DFT results

TaCrCN [Pmm2, no. 25]; SCAN; electronic DOS in a window of about ±0.2 eV centered on the Fermi energy 0.186 states/eV per atom; average band velocity magnitude at E_F 3.296 10⁵ m/s
Hf2Ag [I4/mmm, no. 139]; GGA-PBE; electronic DOS in a window of about ±0.2 eV centered on the Fermi energy 0.419 states/eV per atom; average band velocity magnitude at E_F 4.551 10⁵ m/s
PdCuAuSn [Pmm2, no. 25], -1.2% biaxial strain in the (100) plane; r²SCAN; electronic DOS in a window of about ±0.2 eV centered on the Fermi energy 0.336 states/eV per atom; E_strained − E_unstrained 2.440 meV per atom; mean in-plane stress σ_∥ (positive = tensile) -1.902 GPa
Mn3NiN [Pm-3m, no. 221]; r²SCAN; electronic DOS in a window of about ±0.2 eV centered on the Fermi energy 0.607 states/eV per atom; near-E_F spin polarization 22.87 %; maximum site-projected spin moment 3.112 μB